DFT results

CuAu$_{2}$TeS$_{3}$I (space group Cm) was studied in GGA-PBE, where its average nearest-neighbor distance at the 6-coordinate Au site equals 3.013 Å.